formula; case; functional; remark; transition level above valence band of Ge (+1/-1) [eV]
H_i close to the Ge(111)–GeO2 boundary; z = 2.2 Å into a-GeO2 (z = 0 at interface 1), nearest bonded atoms 1 O at q = +1 and 1 O at q = -1; r²SCAN; "one site in one model; one charge is only metastable; includes a wider rearrangement of the stack; the H stays a proton, with its electrons on the stack's own atoms; the same calculation in HSE06 missed its lab check"; 0.36